Simulation summary

| Formula | Symmetry | System | Theory | Remark | Result |
|---|---|---|---|---|---|
| orthorhombic perovskite calcium ruthenium trioxide | - | wavelength: 633, thickness: 10 | r²SCAN | - | least plasma energy over polarisations 2.42 eV; ratio of the second-greatest to the greatest of the three principal plasma energies 0.92; width of the clear window above the lowest plasmon 0.54 eV; reflectance at 633 nm 18 %; plasmonic quality −ε1/ε2 at 633 nm 0.00; lightness L* 55 |
| tetragonal Sr2CaBN3 | P4/mmm, no. 123 | - | HSE06 | - | calculated least direct gap 1.75 eV; density 3.84 g/cm³; energy above competing phases 16 meV/atom |
| cubic In3AlBi4 | P-43m, no. 215 | - | r2SCAN+rVV10 | - | bulk modulus 40 GPa |
| monoclinic BaSrCaWO6(110) surface | Cm, no. 8 | - | r2SCAN+rVV10 | - | surface energy 1.3 J/m2 |
| monoclinic BaSr2Y2Cu2PtO10 | Cm, no. 8 | - | HSE06 | without scattering by spins | lattice thermal conductivity along a at 300 K by the Boltzmann equation in HSE06 1.75 W/(m K); lattice thermal conductivity along b at 300 K by the Boltzmann equation in HSE06 2.40 W/(m K); lattice thermal conductivity along c at 300 K by the Boltzmann equation in HSE06 2.26 W/(m K); mean lattice thermal conductivity with one isotope of each element at 300 K by the Boltzmann equation in HSE06 2.09 W/(m K); lattice thermal conductivity in its best direction at 300 K by the Boltzmann equation in HSE06 2.40 W/(m K) |
| ScSI | Pmmn | temperature: 600, carriers: electrons, doping: 19 | AMSET, without screening, in r2SCAN with spin-orbit coupling | - | mobility of electrons at 600 K by AMSET 2 cm²/(V s); Seebeck coefficient with 10¹⁹ electrons per cm³ at 600 K by AMSET -617 μV/K; peak power factor with electrons at 600 K by AMSET 11.5 μW/(cm K²) |
| tetragonal SmNi2Ge2 | I4/mmm, no. 139 | - | r²SCAN | - | volume 16 Å³/atom |
| garnet-type Sr3Tm2Ge3O12 | - | - | r²SCAN | - | formation energy -2.9 eV/atom |
| Gd3ScO6 | Cmc21 | - | r2SCAN+rVV10, with HSE06's ε∞ | - | highest vibration at Γ, with the longitudinal shift 688 cm⁻¹ |
| monoclinic BaSrCoN2 | C2/m, no. 12 | - | r²SCAN | - | free path beyond which half of the heat is carried at 300 K by the Boltzmann equation in r2SCAN 26.9 nm; share of the heat-carrying phonons' scattering that is by four-phonon collisions at 300 K by the Boltzmann equation in r2SCAN 5.6 % |
| HfCu4Cd | F-43m | (331) surface | r²SCAN | - | surface energy 1.9 J/m2 |
| tetragonal InSn2Br5(111) surface | I4/mcm, no. 140 | - | r2SCAN+rVV10 | - | surface energy 0.2 J/m2 |